First-principles data

We ran RPBE//rev-vdW-DF2 on the reaction RuH2(PF3)4* + H* → RuH(PF3)4* + H2* on Ru(0001) (remark: an adsorbed state has a lower form, perhaps behind a barrier; only an estimate, as no saddle converged) and found that its Ea relative to separately adsorbed reactants is 0.59 eV.

When the elementary step RuHF4(ads) + H(ads) → RuF4(ads) + H2(ads) on the Al-terminated (100) surface of RuAl is calculated with r2SCAN+rVV10//rev-vdW-DF2 (remark: the same calculation in rev-vdW-DF2 missed its lab check), the Ea relative to separately adsorbed reactants is 1.65 eV.

We ran transition-state theory on ωB97M-V//r2SCAN+rVV10 on MoO2Cl2 adsorbed on a full inhibitor layer of (dimethylamino)trimethylsilane (bound by SiMe3(NMe2) + H* → SiC3H9* + C2H7N; 2.5 per nm²), less one molecule per cell, on α-cristobalite SiO2(101) with 4.9 single silanols per nm² (1.63 nm² cell) (remark: not checked against measurements; with estimated vibrations) and found that its activation energy of non-dissociative desorption at 400 °C (Arrhenius) is 0.73 eV, its log10(k_des/s⁻¹) for molecular desorption at 250 °C is 11.1 and its log10(k_des/s⁻¹) for molecular desorption at 400 °C is 12.7.

When gaseous GaH(PH3) (name: hydrido(phosphine)gallium) is calculated with PBE0-D3(BJ)//ωB97X-D3(BJ) (remark: not checked against measurements), the ionization energy without geometry relaxation is 7.67 eV, the adiabatic ionization energy is 7.23 eV, the EA_vert is 0.14 eV, the EA_adiab is 0.27 eV and the first VDE of the corresponding monoanion is 0.36 eV.

When Sc-substituted wurtzite AlN (25% cation-site substitution) ((0001) film, biaxial strain ε = 0%, one quasi-random cation arrangement in an Al36Sc12N48 cell) is calculated with DFT (r2SCAN) (remark: the same calculation in r2SCAN+rVV10 missed its lab check), the in-plane optical dielectric constant (perpendicular to c) is 4.77 and the εzz^∞ (z ∥ c) is 4.99.

We ran LDA on r2SCAN geometries on the (111) CTB in GaP (F-43m) (rotational twin, free-hole concentration 10×10²⁰ cm⁻³) (remark: not checked against measurements) and found that its planar fault energy is 16.7 mJ/m².

When Ge substituting for one Si atom in the top layer of the Ni/Si-terminated NiSi(111) surface (b < a < c setting) is calculated with BEEF-vdW on rescaled rev-vdW-DF2 geometries (remark: the same calculation in rev-vdW-DF2 missed its lab check on pure metals), the energy to replace one silicon atom with germanium using the elemental solids as reservoirs is -0.22 eV and the energy of segregation from the corresponding site 4.9 Å deep to this site (negative if favorable) is -0.71 eV.

We ran DFT (PBEsol) on wurtzite AlN with Gd on 16.7% of the cation sites ((0001) film at -3% biaxial strain, one quasi-random Al40Gd8N48 cell, uniform polarization reversal through the layered hexagonal structure) (remark: not checked against measurements) and found that its polarization reversal barrier is 549.0 meV per formula unit and its end-point energy difference of the switching path (final minus initial) at fixed dopant arrangement is 8.5 meV per formula unit.

We ran DFT (PBEsol) on rutile TiO2 with 1 Er for Ti and 1 F for O in 8 formula units (lowest arrangement found, stress-free, space group Cm, the ideal rutile cell's axes a ≤ b, single domain at 0 K and fixed strain) (remark: the same calculation in r2SCAN+rVV10 missed its lab check; undoped rutile TiO2 comes out much too soft) and found that its smallest eigenvalue of the static dielectric tensor is 42.3, its intermediate principal value of the static permittivity tensor is 76.0 and its largest principal zero-frequency dielectric constant is 106.

When a 2-atom W cluster on bare GaAs(110) (lowest form found, including any reaction with the surface) is calculated with DFT (PBEsol) (remark: the same calculation in r2SCAN+rVV10 missed its lab check; it reacts with the surface, and a lower structure may well be missing), the Eb/n relative to isolated adatoms (positive = attractive) is 1.61 eV, the ΔE per atom relative to bulk metal is 2.58 eV and the E_bind per atom, free-atom reference (positive = stable) is 6.56 eV.

When phosphorus in an interstitial position in InN is calculated with r2SCAN with HSE06 band edges (remark: a lower state may be missing; the guest may have taken a host atom's site; this method missed its lab check), the highest stable charge q is 5 e.

When gaseous GeHF2 (name: difluorogermyl radical) is calculated with ωB97M-V without VV10//ωB97X-D3(BJ), the net dipole moment is 2.64 D.

When La2Zn3Ge6 (Cmcm) (r2SCAN structure, axes c < a < b) is calculated with r2SCAN + spin-orbit coupling + Boltzmann transport with a constant relaxation time (remark: the same calculation in r2SCAN missed its lab check on Hall coefficients for a constant mean free path; so anisotropic that a polycrystal's value can lie far from the mean), the weak-field ordinary Hall coefficient at 295 K with the magnetic field along the a axis is -10.0 ×10⁻¹⁰ m³/C, the ordinary RH (B ∥ b, B → 0, 295 K) is 11.8 ×10⁻¹⁰ m³/C, the ordinary Hall resistivity per unit field ρH/B at 295 K for weak B along c (negative for electron-like conduction) is -19.0 ×10⁻¹⁰ m³/C and the ordinary ⟨RH⟩ (295 K, B → 0, orientation average) is -5.74 ×10⁻¹⁰ m³/C.

When interstitial C at the asymmetric 40.5° grain boundary (5 -14 3)/(-5 -13 6) (Σ23) in bcc Mo (site ranked 17 of 82 from the most stable by a learned potential, 0.66 solute atoms per nm²) is calculated with DFT (r2SCAN), the nearest-neighbor C-Mo distance (shortest) is 2.04 Å, the C solute Bader net charge is -1.45 e and the volume of the Voronoi polyhedron around the C solute is 10.6 Å³.

When La-Nb co-doped m-Hf0.5Zr0.5O2 (P21/c), 12.5 cat% La and 12.5 cat% Nb (fully relaxed Hf12Zr12La4Nb4O64 supercell, one special quasi-random structure) is calculated with HSE06 on r2SCAN+rVV10 geometries (remark: not checked against measurements), the E_HOMO − E_HOMO(polar Pca2_1 phase), anion-aligned is 0.05 eV and the CBM position referenced to the CBM of the polar Pca21 phase, using anion alignment is -0.10 eV.

We ran PBE0-D3(BJ)//ωB97X-D3(BJ) on the gas-phase dissociative ionization e⁻ + GeCl(NH2)3 → Ge(NH2)3⁺ + Cl + 2 e⁻ (remark: not checked against measurements) and found that its thermochemical threshold at 0 K is 10.28 eV.

We ran DFT (PBEsol) on a substitutional fluorine impurity at the phosphorus site in zinc blende AlP (F-43m) (uncharged defect, fluorine relaxed away from the ideal site, effectively an interstitial with an adjacent vacancy) and found that its minimum principal value of the onsite force-constant tensor Φii of the fluorine atom is 2.0 eV/Å², its on-site force constant of F along the intermediate principal axis is 2.8 eV/Å² and its on-site force constant of F along the stiffest direction is 10.2 eV/Å².

We ran hybrid DFT (HSE06) on potassium in an interstitial position in A-La2O3 (lowest-energy state along the hop path) (remark: not checked against measurements) and found that its relaxation volume (charge state +1, electron reservoir at the VBM) is 14.0 Å³ and its Ω_rel for q = +1 with EF at the conduction-band minimum is 14.9 Å³.

When a Zn atom (bonded to 4 O; 3.06 Å from the defect) at an O vacancy (charge +2; the missing O was bonded to 1 In, 1 Ga and 1 Zn; nearest metals In at 2.2 Å, Zn at 2.2 Å, Ga at 2.8 Å, Zn at 3.1 Å and In at 3.5 Å) in amorphous InGaZnO4 of low density (5.24 g/cm³) is calculated with DFT (r2SCAN) (remark: not checked against measurements; a learned potential made the glass; includes a lasting rearrangement of the glass; without the cell's charged background, about 0.2 eV higher per unit of positive charge; with the core hole its sign may differ), the ΔEB(Zn 1s, initial state) with respect to the pristine-film Zn average is 0.48 eV and the Zn 1s binding energy shift in the initial-state approximation, relative to the same atom without the defect is 0.09 eV.

We ran PBE0-D3(BJ)//ωB97X-D3(BJ) on the BI + I channel of gas-phase BI2 dissociation (remark: not checked against measurements) and found that its ΔE_diss(0 K) is 2.47 eV.

We ran r2SCAN+rVV10 on the etch step (*N)2SiF2 + HF(g) + HF(g) → (*N)SiF3 + *NH + HF(g) (HF breaking the Si-N back bond, with a second HF as the proton's relay; once the site has reacted with 1 HF) on F/NH-terminated a-Si3N4 (4.3 F/nm², 4.3 NH/nm²) (site: Si, initial bonds: F 1.58 Å, F 1.58 Å, N 1.72 Å, N 1.74 Å, bond broken: 1.72 Å, cell area: 1.16 nm²) (remark: its edge-sharing tetrahedra may be unusually reactive; one patch of a glass that a learned potential made; one site of one small amorphous model; the surface is metastable, as it has a lower form) and found that its zero-point correction ΔE_ZPE to the energy of reaction from isolated reactants to isolated products is 0.12 eV.

When gaseous Ni(O)H⁻ (anion of: hydridooxonickel) is calculated with ωB97M-V//ωB97X-D3(BJ), the multiplicity of the electronic ground state is 3.

We ran transition-state theory with Eckart tunneling on r2SCAN-D4//ωB97X-D3(BJ) on the protonolysis reaction SiCl4(g) + H2O(g) → SiCl3OH(g) + HCl(g) (remark: the same calculation in ωB97M-V missed its lab check on rates) and found that its log10(k∞/cm³ molecule⁻¹ s⁻¹) at 100 °C is -24.0, its log10(k∞/cm³ molecule⁻¹ s⁻¹) at 200 °C is -21.6, its log10(k∞/cm³ molecule⁻¹ s⁻¹) at 300 °C is -20.0 and its log10(k∞/cm³ molecule⁻¹ s⁻¹) at 400 °C is -18.9.

We ran HSE06-D3(BJ)//r2SCAN+rVV10 on the reaction ZrCl4 → ZrCl3* + Cl* (dissociative adsorption) on bare Si(100), with buckled dimers (p(2×2)) (simulation box cross-sectional area: 1.18 nm2) (remark: its k-points omit Γ, so the gap may be too wide) and found that its calculated electronic gap of the thin slab model with its surface states prior to the reaction step is 0.80 eV, its E_HOMO (slab, vs. vacuum, before reaction) is -5.50 eV, its vacuum-referenced LUMO level of the slab prior to the reaction is -4.70 eV and its calculated HOMO–LUMO gap of the thin slab with adsorbed reaction products (including surface states) is 0.99 eV.